{"compound": "aqueous [Co(C10H12N2O8)(H2O)]²⁻", "system": "capped trigonal prismatic, quartet, ligand bound by 2 amine N and 4 carboxyl O; ligand, in any protonation state: ethylenediaminetetraacetate", "method": "B3LYP-D4/C-PCM with 12 explicit outer waters", "mean bond length from Co to the ligand's carboxyl O [Å]": 2.208, "mean bond length from Co to the ligand's amine N [Å]": 2.290, "mean bond length from Co to water [Å]": 2.213, "number of hydrogen bonds donated to the outer waters": 2, "number of hydrogen bonds accepted from the outer waters": 12}
{"compound": "Pca2_1 HfO2:Ce (12.5% of cation sites) with the dopants placed in successive adjacent cation planes perpendicular to the polar phase's c axis", "system": "zero stress, Hf28Ce4O64 supercell, lowest-energy unconstrained polarization switching path found for 32 formula units", "method": "r2SCAN", "remark": "not checked against measurements", "switching barrier [meV per formula unit]": 45.9}